Relaxed structures from a DFT study of Ga on Zr's site next to N on O's site in ZrO2 (P21/c); at a 3-fold site of O

They can include metastable forms, forms that only their symmetry keeps from distorting, and reference structures, such as a clean host or a free molecule. Many lattices were held, and may come from another functional. Learned potentials proposed many of the starting structures, and made any amorphous part.

A supercell with the defect (1 Ga, 1 N, 47 O and 23 Zr atoms, charge +3, net moment 1 μB), relaxed in r2SCAN:
72
Lattice="-6.0151 5.2249 5.2704 -6.0151 -5.2249 5.2704 3.43 0 10.5114" pbc="T T T"
N -2.739 -0.712 3.438
Ga -0.97 -0.043 3.849
Zr -4.755 2.548 4.24
O -3.104 -1.61 4.303
O -0.997 1.296 5.152
O -5.794 -1.29 5.373
O -0.611 -1.263 5.354
O -5.756 3.933 5.375
O -3.846 1.593 5.881
O -3.875 -3.452 5.977
Zr -2.179 2.796 6.326
Zr -2.129 -2.405 6.39
Zr -5.094 0.185 6.763
Zr 0.057 0.24 6.816
O -3.387 -0.936 7.063
O -6.636 -3.886 7.799
O -6.675 1.319 7.8
O -1.53 1.352 7.759
O -6.208 -1.326 8.007
O -1.045 -1.343 8
O -6.169 3.889 7.962
O -4.294 0.944 8.594
O -4.339 -4.331 8.672
O -9.532 0.892 8.713
O 0.79 0.924 8.701
Zr -2.625 -0.213 8.934
Zr -7.792 -0.201 8.995
Zr 2.458 -0.222 9
Zr -5.488 -2.745 9.423
Zr -5.506 2.36 9.412
O -8.941 -1.83 9.629
O -3.824 -1.665 9.739
O -3.832 3.546 9.765
O -7.113 1.307 10.4
O -1.985 1.267 10.398
O -6.66 -1.252 10.638
O -1.507 -1.275 10.605
O -4.742 -3.509 11.327
O -4.727 1.668 11.279
O 0.378 1.619 11.443
Zr -3.081 -2.401 11.629
Zr -3.072 2.855 11.626
Zr -0.948 0.185 11.908
Zr -11.038 0.26 12.029
Zr -5.965 0.22 12.051
O -9.386 -0.92 12.316
O -4.258 -0.886 12.386
O -4.323 4.257 12.431
O 0.62 -1.135 12.659
O -2.444 -3.902 13.035
O -7.534 1.353 13.036
O -2.135 1.322 13.141
O -1.954 -1.352 13.262
O -7.055 -1.336 13.29
O -1.971 3.913 13.266
O -5.146 0.974 13.927
Zr -8.63 -0.221 14.265
Zr -3.52 -0.242 14.281
Zr -1.41 -2.909 14.629
Zr -6.425 -2.802 14.689
Zr -6.394 2.391 14.703
O -4.708 -1.735 15.03
O -4.769 3.633 15.19
O -2.853 -3.988 15.688
O -7.958 1.269 15.666
O -2.865 1.3 15.7
O -7.504 -1.29 15.923
O -5.623 1.698 16.59
Zr -3.944 -2.398 16.931
Zr -3.89 2.745 16.907
Zr -6.841 0.212 17.315
O -5.124 -0.887 17.614

A supercell with the defect (1 Ga, 1 N, 47 O and 23 Zr atoms, charge +3, net moment 1 μB), relaxed in HSE06:
72
Lattice="-6.0151 5.2249 5.2704 -6.0151 -5.2249 5.2704 3.43 0 10.5114" pbc="T T T"
N -2.719 -0.742 3.437
Ga -0.971 -0.043 3.849
O -3.111 -1.611 4.3
Zr -4.762 2.561 4.253
O -0.983 1.298 5.145
O -5.806 -1.287 5.377
O -0.622 -1.265 5.364
O -5.768 3.934 5.382
O -3.844 1.591 5.872
O -3.868 -3.461 5.963
Zr -2.185 2.803 6.325
Zr -2.13 -2.41 6.393
Zr -5.089 0.189 6.766
Zr 0.06 0.242 6.818
O -3.394 -0.947 7.076
O -6.624 -3.882 7.795
O -6.666 1.321 7.798
O -1.521 1.353 7.752
O -6.217 -1.323 8.012
O -1.058 -1.342 8.006
O -6.168 3.892 7.968
O -4.287 0.958 8.581
O -4.325 -4.311 8.656
O -9.526 0.902 8.695
O 0.796 0.937 8.685
Zr -2.63 -0.212 8.931
Zr -7.793 -0.201 8.993
Zr 2.452 -0.219 8.997
Zr -5.483 -2.742 9.426
Zr -5.501 2.362 9.417
O -8.959 -1.802 9.658
O -3.834 -1.647 9.757
O -3.842 3.563 9.783
O -7.1 1.308 10.399
O -1.974 1.269 10.392
O -6.669 -1.253 10.644
O -1.516 -1.274 10.61
O -4.731 -3.52 11.312
O -4.714 1.657 11.264
O 0.387 1.606 11.423
Zr -3.085 -2.399 11.628
Zr -3.079 2.863 11.622
Zr -0.948 0.191 11.898
Zr -11.033 0.265 12.034
Zr -5.957 0.222 12.053
O -9.391 -0.925 12.335
O -4.267 -0.899 12.402
O -4.332 4.25 12.443
O 0.609 -1.139 12.671
O -2.432 -3.901 13.03
O -7.52 1.353 13.03
O -2.107 1.325 13.143
O -1.969 -1.352 13.265
O -7.066 -1.334 13.296
O -1.986 3.916 13.272
O -5.136 0.983 13.912
Zr -8.633 -0.219 14.264
Zr -3.523 -0.246 14.279
Zr -1.408 -2.913 14.627
Zr -6.422 -2.801 14.688
Zr -6.387 2.39 14.704
O -4.717 -1.722 15.044
O -4.769 3.635 15.195
O -2.841 -3.986 15.681
O -7.945 1.271 15.661
O -2.858 1.305 15.7
O -7.514 -1.29 15.927
O -5.613 1.685 16.575
Zr -3.947 -2.394 16.927
Zr -3.892 2.739 16.905
Zr -6.838 0.213 17.317
O -5.134 -0.904 17.633

A supercell with the defect (1 Ga, 1 N, 47 O and 23 Zr atoms, charge +3, net moment 1 μB), relaxed in PBEsol:
72
Lattice="-6.0151 5.2249 5.2704 -6.0151 -5.2249 5.2704 3.43 0 10.5114" pbc="T T T"
N -2.74 -0.718 3.424
Ga -0.976 -0.046 3.846
Zr -4.763 2.55 4.249
O -3.116 -1.605 4.3
O -0.995 1.297 5.154
O -5.797 -1.29 5.374
O -0.613 -1.265 5.362
O -5.759 3.935 5.377
O -3.849 1.603 5.892
O -3.87 -3.451 5.971
Zr -2.178 2.807 6.329
Zr -2.123 -2.399 6.391
Zr -5.096 0.191 6.766
Zr 0.057 0.248 6.817
O -3.389 -0.937 7.065
O -6.625 -3.879 7.796
O -6.672 1.318 7.8
O -1.527 1.354 7.76
O -6.211 -1.325 8.008
O -1.045 -1.344 8.002
O -6.167 3.884 7.96
O -4.293 0.939 8.597
O -4.33 -4.328 8.67
O -9.528 0.896 8.707
O 0.794 0.925 8.699
Zr -2.62 -0.221 8.933
Zr -7.79 -0.208 8.995
Zr 2.46 -0.226 8.998
Zr -5.486 -2.752 9.423
Zr -5.505 2.352 9.415
O -8.951 -1.818 9.643
O -3.823 -1.665 9.741
O -3.835 3.547 9.767
O -7.11 1.305 10.402
O -1.988 1.267 10.397
O -6.662 -1.251 10.638
O -1.506 -1.272 10.603
O -4.74 -3.505 11.325
O -4.725 1.671 11.28
O 0.379 1.618 11.433
Zr -3.078 -2.394 11.627
Zr -3.073 2.865 11.626
Zr -0.956 0.197 11.91
Zr -11.033 0.27 12.031
Zr -5.967 0.226 12.052
O -9.385 -0.916 12.325
O -4.261 -0.887 12.387
O -4.324 4.263 12.428
O 0.613 -1.14 12.649
O -2.443 -3.901 13.032
O -7.53 1.356 13.036
O -2.141 1.331 13.143
O -1.958 -1.352 13.26
O -7.057 -1.339 13.29
O -1.973 3.915 13.267
O -5.148 0.966 13.927
Zr -3.521 -0.25 14.28
Zr -8.624 -0.228 14.267
Zr -1.412 -2.915 14.626
Zr -6.427 -2.812 14.692
Zr -6.393 2.384 14.704
O -4.711 -1.735 15.033
O -4.761 3.618 15.179
O -2.85 -3.99 15.687
O -7.954 1.269 15.667
O -2.862 1.297 15.702
O -7.506 -1.288 15.923
O -5.618 1.694 16.586
Zr -3.941 -2.391 16.929
Zr -3.884 2.745 16.904
Zr -6.843 0.219 17.316
O -5.13 -0.893 17.621

A supercell with the defect (1 Ga, 1 N, 47 O and 23 Zr atoms, charge +3, net moment 1 μB), relaxed in RPBE:
72
Lattice="-6.0151 5.2249 5.2704 -6.0151 -5.2249 5.2704 3.43 0 10.5114" pbc="T T T"
N -2.77 -0.677 3.431
Ga -0.977 -0.045 3.845
Zr -4.745 2.535 4.234
O -3.125 -1.579 4.311
O -1.007 1.295 5.159
O -5.788 -1.29 5.372
O -0.605 -1.271 5.362
O -5.74 3.931 5.369
O -3.839 1.586 5.881
O -3.88 -3.443 5.987
Zr -2.177 2.796 6.326
Zr -2.126 -2.402 6.397
Zr -5.096 0.187 6.764
Zr 0.058 0.241 6.818
O -3.386 -0.934 7.061
O -6.642 -3.876 7.792
O -6.683 1.317 7.803
O -1.538 1.354 7.761
O -6.199 -1.324 8.007
O -1.036 -1.346 8.004
O -6.163 3.881 7.952
O -4.293 0.944 8.601
O -4.345 -4.34 8.682
O -9.539 0.882 8.732
O 0.785 0.912 8.717
Zr -2.622 -0.216 8.938
Zr -7.792 -0.207 8.996
Zr 2.465 -0.231 8.998
Zr -5.491 -2.749 9.422
Zr -5.51 2.355 9.413
O -8.921 -1.864 9.595
O -3.821 -1.673 9.729
O -3.831 3.54 9.755
O -7.127 1.305 10.402
O -1.996 1.269 10.4
O -1.5 -1.272 10.604
O -6.654 -1.25 10.636
O -4.747 -3.502 11.341
O -4.73 1.67 11.286
O 0.373 1.63 11.461
Zr -3.08 -2.395 11.631
Zr -3.069 2.853 11.627
Zr -0.948 0.192 11.913
Zr -11.037 0.266 12.024
Zr -5.971 0.224 12.05
O -9.38 -0.913 12.296
O -4.256 -0.876 12.373
O -4.321 4.256 12.422
O 0.62 -1.129 12.648
O -2.456 -3.904 13.034
O -7.545 1.352 13.041
O -2.148 1.322 13.144
O -1.953 -1.355 13.259
O -7.048 -1.339 13.287
O -1.959 3.908 13.26
O -5.147 0.972 13.936
Zr -8.629 -0.227 14.266
Zr -3.52 -0.245 14.28
Zr -1.417 -2.913 14.629
Zr -6.427 -2.808 14.688
Zr -6.397 2.386 14.705
O -4.705 -1.743 15.015
O -4.765 3.626 15.183
O -2.864 -3.991 15.689
O -7.969 1.267 15.668
O -2.87 1.295 15.701
O -7.496 -1.288 15.92
O -5.63 1.706 16.604
Zr -3.945 -2.39 16.931
Zr -3.885 2.746 16.904
Zr -6.847 0.215 17.314
O -5.117 -0.87 17.596
